crystal & case & theory & remark & O K-edge absorption onset shift relative to the same atom without the defect [eV] & O K-edge XANES centroid shift (same atom, with defect minus without) [eV] \\
\hline
amorphous InGaZnO4 cooled from the melt at 3 K/ps & O atom (neighbours Ga at 1.88 Å (which has 4 O), Zn at 2.00 Å (3 O), Zn at 2.10 Å (4 O), In at 2.18 Å (5 O); 2.97 Å from the defect) at an O vacancy (charge +2; the missing O was bonded to 1 In, 1 Ga and 2 Zn; nearest metals Zn at 2.2 Å, In at 2.5 Å, Ga at 2.7 Å, Zn at 3.0 Å and In at 3.5 Å) & r2SCAN with half a core hole & such values missed their lab check; a learned potential made the glass; includes a lasting rearrangement of the glass & 0.22 & -0.01 \\